| crystal | symmetry | system | functional | remark | net moment [μB/atom] |
|---|---|---|---|---|---|
| orthorhombic CrAlSe3 | Cmc21, No. 36 | 2D slab, 2 layers | r²SCAN+rVV10 | - | 0.60 |
| tetragonal MnSn4Te5(110) surface | I4, No. 79 | 6.9 Å film | PBEsol | not the ground state | 0.50 |
| tetragonal Ti3Au5(110) surface | P4/mmm, No. 123 | 12.0 Å film | GAM | - | 0.34 |
| Mg3Sc4Rh | P4/mmm | (110) surface, 11.5 Å film | r²SCAN+D3(BJ)-ATM | doubtful: the cells may be in different spin or electronic states, so their differences needn't come from the stated change | 0.03 |
| tetragonal MnCoGa(110) surface | I4mm, No. 107 | 4.2 Å film | HSE06 | - | 1.81 |
| trigonal Ru3Ir2Co(10-10) surface | P-3m1, No. 164 | 9.2 Å film | LDA | - | 0.25 |
| Sc2FeCo3 | - | (10-10)-oriented film, about 8 Å thick (on the ordered crystal's own axes) | HSE06 | - | 1.06 |
| orthorhombic TaRu3Co2Al4(010) surface | Amm2, No. 38 | 6.3 Å film | PBEsol | doubtful | 0.03 |